Computed values

reaction Ir(cyclo[CCH2CH2CHCHCH2CH2CH])(Cp)* → Ir(Cp)* + cyclo[CCH2CH2CHCHCH2CH2CH]* on Ir(211) | optB88-vdW//rev-vdW-DF2 (remark: the same calculation in rev-vdW-DF2 missed its lab check; the barrier may be far too high, as the path may not begin at the reactant's lowest pose) | activation energy from the adsorbed reactant: 0.94 eV
surface reaction CH₃C(CH₃)CH₃_ads → CH₃C(CH₂)CH₃_ads + H_ads on single-crystal Ru(0001) | optB88-vdW//rev-vdW-DF2 (remark: the same calculation in rev-vdW-DF2 missed its lab check; the saddle is mainly another motion than the bond's breaking) | activation energy from the adsorbed reactant: 0.41 eV
elementary step cyclo[C(CH₃)CH₂CH₂CHCHCH]* → cyclo[C(CH₃)CH₂CHCHCHCH]* + H* on the Mo(110) surface | optB88-vdW//rev-vdW-DF2 (remark: the same calculation in rev-vdW-DF2 missed its lab check) | activation energy from the adsorbed reactant: 0.25 eV | apparent activation energy relative to the gas-phase reactant: -2.17 eV
SiF₄_ads → SiF₃_ads + F_ads on silicon-terminated tetragonal MoSi₂(112) | rev-vdW-DF2 (remark: this method missed its lab check; DFT didn't follow the whole path) | activation energy from the adsorbed reactant: 0.83 eV | apparent activation energy relative to the gas-phase reactant: 0.61 eV
reaction Hf(HN(CH3)2)(N(CH3)2)(NH)* → Hf(N(CH3)2)(NH)* + HN(CH3)2* on Hf/N-terminated HfN(100) | r2SCAN+rVV10//rev-vdW-DF2 (remark: the same calculation in rev-vdW-DF2 missed its lab check; the program warned about an electronic state) | activation energy from the adsorbed reactant: 0.86 eV
splitting of chemisorbed CH₃OH into adsorbed CH₃O and a hydrogen adatom on Al-terminated RuAl(100) | r2SCAN+rVV10//rev-vdW-DF2 (remark: the same calculation in rev-vdW-DF2 missed its lab check) | activation energy from the adsorbed reactant: 0.38 eV | apparent activation energy relative to the gas-phase reactant: -0.48 eV
reaction Co(tmeda)(CH3)Cl* → Co(tmeda)Cl* + CH3* on Al/Co-terminated CoAl(110), tmeda: tetramethylethylenediamine | r2SCAN+rVV10//rev-vdW-DF2 (remark: the same calculation in rev-vdW-DF2 missed its lab check; the energy of spin polarization is rev-vdW-DF2's; the slab's lower magnetic state isn't used) | activation energy from the adsorbed reactant: 0.08 eV
N,N'-dimethylacetamidinate transfer from adsorbed Al(CH₃CH(CH₂)CH₃)(Me-amd) to the Al/Ni-terminated NiAl(110) surface leaving adsorbed Al(CH₃CH(CH₂)CH₃), Me-amd: N,N'-dimethylacetamidinate | r2SCAN+rVV10//rev-vdW-DF2 (remark: the same calculation in rev-vdW-DF2 missed its lab check; the saddle has no imaginary mode on a rigid slab) | activation energy from the adsorbed reactant: 0.55 eV
cleavage of adsorbed SiF₂I into adsorbed SiFI and one F adatom on the Si-terminated (021) face of TiSi₂ in the C49 structure (lattice constants ordered a < c < b) | RPBE//rev-vdW-DF2 (remark: a pose with a barely broken bond is lower) | activation energy from the adsorbed reactant: 0.75 eV
surface reaction SiCl₃CH₃_ads → SiCl₂CH₃_ads + Cl_ads on single-crystal Ni(111) | optB88-vdW//rev-vdW-DF2 (remark: the same calculation in rev-vdW-DF2 missed its lab check) | activation energy from the adsorbed reactant: 0.46 eV | apparent activation energy relative to the gas-phase reactant: -0.15 eV
reaction Al(CH3CH(CH2)CH3)(Cp)* → Al(Cp)* + CH3CH(CH2)CH3* on Al-terminated θ-CuAl2(001) | r2SCAN+rVV10//rev-vdW-DF2 (remark: the same calculation in rev-vdW-DF2 missed its lab check; a bond is so stretched that an adsorbate may be little more than its pieces; the path may not begin at the reactant's pose) | activation energy from the adsorbed reactant: 0.50 eV
the reaction CHC* → CH* + C* on Si-terminated CoSi2(111) | rev-vdW-DF2 (remark: this method missed its lab check) | activation energy from the adsorbed reactant: 1.87 eV
surface reaction Al(N(CH₃)₂)2F(ads) → Al(N(CH₃)₂)2(ads) + F(ads) on Al₃Ti(110) with Al termination | optB88-vdW//rev-vdW-DF2 (remark: the same calculation in rev-vdW-DF2 missed its lab check) | activation energy from the adsorbed reactant: 0.61 eV | apparent activation energy relative to the gas-phase reactant: -2.25 eV
surface reaction Al(CH₃CH(CH₂)CH₃)(Cp)(ads) → Al(Cp)(ads) + CH₃CH(CH₂)CH₃(ads) on Al₃Sc(111) with Al/Sc termination | rev-vdW-DF2 (remark: this method missed its lab check) | activation energy from the adsorbed reactant: 0.67 eV
surface reaction AlBr₂* → AlBr* + Br* on the Al-terminated γ-TiAl(110) surface | rev-vdW-DF2 (remark: this method missed its lab check) | activation energy from the adsorbed reactant: 0.29 eV
dissociation of adsorbed SiCl₄ into adsorbed SiCl₃ and an adsorbed Cl atom on Ni-terminated δ-Ni₂Si(100) (axes b < a < c) | RPBE//rev-vdW-DF2 (remark: the saddle is mainly another motion than the bond's breaking) | activation energy from the adsorbed reactant: 0.50 eV | apparent activation energy relative to the gas-phase reactant: 0.59 eV
the reaction CH3N(C)CH3* → CH3N(C)CH2* + H* on Rh(111) | RPBE//rev-vdW-DF2 | activation energy from the adsorbed reactant: 1.39 eV
splitting of chemisorbed SiCl₂I₂ into adsorbed SiCl₂I and an iodine adatom on Si-terminated NiSi₂(111) | optB88-vdW//rev-vdW-DF2 (remark: the same calculation in rev-vdW-DF2 missed its lab check) | activation energy from the adsorbed reactant: 0.37 eV | apparent activation energy relative to the gas-phase reactant: -0.36 eV
the reaction CH3NCH* → CH3N* + CH* on Al-terminated Al3Ta(110) | rev-vdW-DF2 (remark: this method missed its lab check) | activation energy from the adsorbed reactant: 0.98 eV
CH₂CCHC(CH₂)OH_ad → CH₂CCHC(CH₂)O_ad + H_ad on PtSi (011) (Si-terminated, axes b < a < c) | RPBE//rev-vdW-DF2 (remark: the barrier may be too low, as DFT didn't follow the whole path) | activation energy from the adsorbed reactant: 0.89 eV | apparent activation energy relative to the gas-phase reactant: -1.10 eV
surface step SiCl(ads) → Cl(ads) + Si(ads) on Mo₅Si₃(110) with Si termination | optB88-vdW//rev-vdW-DF2 (remark: the same calculation in rev-vdW-DF2 missed its lab check; the saddle is mainly another motion than the bond's breaking) | activation energy from the adsorbed reactant: 0.94 eV
CHOH(ads) → CH(ads) + OH(ads) on mixed-terminated (Al/Ir) IrAl(110) | rev-vdW-DF2 (remark: this method missed its lab check) | activation energy from the adsorbed reactant: 0.45 eV
surface reaction SiCl₃N(C(CH₃)(NCH(CH₃)₂))(CH(CH₃)₂)(ads) → iPr-amd(ads) + SiCl₃(ads) on the Ni/Si termination of NiSi(111), iPr-amd: N,N'-diisopropylacetamidinate | rev-vdW-DF2 (remark: this method missed its lab check; a lower, chelated state may have been missed; only an estimate, as no saddle converged) | activation energy from the adsorbed reactant: 1.12 eV
reaction Ti(N(CH3)2)2(NH3)Cl2* → Ti(N(CH3)2)2Cl2* + NH3* on N/Ti-terminated TiN(100) | r2SCAN+rVV10//rev-vdW-DF2 (remark: the same calculation in rev-vdW-DF2 missed its lab check) | activation energy from the adsorbed reactant: 1.33 eV
the reaction Ta((CH3)3CN)(N(CH3)2)2(NH3)* → Ta((CH3)3CN)(N(CH3)2)2(NH2)* + H* on N-terminated ε-TaN(10-11) | r2SCAN+rVV10//rev-vdW-DF2 (remark: the same calculation in rev-vdW-DF2 missed its lab check) | activation energy from the adsorbed reactant: 0.80 eV
surface reaction CH₃OH_ads → CH₃O_ads + H_ads on CoSi(100), Co/Si termination | rev-vdW-DF2 (remark: this method missed its lab check) | activation energy from the adsorbed reactant: 0.76 eV | apparent activation energy relative to the gas-phase reactant: -0.07 eV
reaction CH3CH* → CH3C* + H* on Si-terminated ZrSi2(021) (axes c < a < b) | RPBE//rev-vdW-DF2 | activation energy from the adsorbed reactant: 0.85 eV
surface reaction AlH₂_ads → AlH_ads + H_ads on single-crystal Cu(111) | RPBE//rev-vdW-DF2 | activation energy from the adsorbed reactant: 0.05 eV
the reaction CH3N* → CH2N* + H* on Al/Rh-terminated RhAl(110) | RPBE//rev-vdW-DF2 | activation energy from the adsorbed reactant: 1.02 eV
cyclo[CH(SiH)CHCHCHCH]* -> cyclo[CH(Si)CHCHCHCH]* + H* on Si-terminated Mo₃Si(110) | optB88-vdW//rev-vdW-DF2 (remark: the same calculation in rev-vdW-DF2 missed its lab check; the top lies below the separated reactants or products) | activation energy from the adsorbed reactant: 0.20 eV
reaction Ta(Cp)* → Ta(cyclo[CCHCHCHCH])* + H* on Si-terminated TaSi2(10-12) | rev-vdW-DF2 (remark: this method missed its lab check) | activation energy from the adsorbed reactant: 1.71 eV
reaction Rh(C2H4)(Cp)* → Rh(Cp)* + C2H4* on Si-terminated MnP-type RhSi(011) (axes b < a < c) | RPBE//rev-vdW-DF2 | activation energy from the adsorbed reactant: 0.38 eV